First-principles data

At the r²SCAN level, MnSe2Tl (R-3m, No. 166) shows a permittivity at 633 nm (ε1) of 3.4 and a permittivity at 633 nm (ε2) of 7.5.
According to r²SCAN, Mo5Nb5V2 (C2/m, No. 12) has a permittivity at 633 nm (ε1) of -4.0 and a permittivity at 633 nm (ε2) of 28.
According to r²SCAN, BaCaAg4In2 (R-3m) has a permittivity at 633 nm (ε1) of -9.5 and a permittivity at 633 nm (ε2) of 8.0.
According to r²SCAN, CaPt2Zn5 (Immm, No. 71) has a permittivity at 633 nm (ε1) of -13 and a permittivity at 633 nm (ε2) of 17.
At the r2SCAN+rVV10 level, As2La6PS3 (C2/m, No. 12) shows a permittivity at 633 nm (ε1) of 5.1 and a permittivity at 633 nm (ε2) of 1.0.
At the r²SCAN level, Hf3Pd12Y (P4/mmm, No. 123) shows a permittivity at 633 nm (ε1) of 34 and a permittivity at 633 nm (ε2) of 27.
At the r²SCAN level, AgCuMgZr (F-43m, No. 216) shows a permittivity at 633 nm (ε1) of 0.59 and a permittivity at 633 nm (ε2) of 13.
According to r²SCAN, Ag3Au2Pd3 (Pmmm, No. 47) has a permittivity at 633 nm (ε1) of -6.8 and a permittivity at 633 nm (ε2) of 15.